DFT results

[DFT-r2SCAN] a-InGaZnO4 obtained at a quenching rate of 270 K ps⁻¹, In atom (bonded to 5 O; 3.11 Å from the defect) at an O vacancy holding one H (charge +1; as H on metal; the missing O was bonded to 2 In and 1 Ga; nearest metals Ga at 1.9 Å, In at 2.3 Å, In at 2.6 Å, Zn at 2.8 Å and In at 3.1 Å) (remark: such values missed their lab check, which had only other elements; a learned potential made the glass; the sign means little, as η is near 1): ¹¹⁵In quadrupolar coupling constant C_Q = 415 MHz, electric field gradient asymmetry parameter = 0.94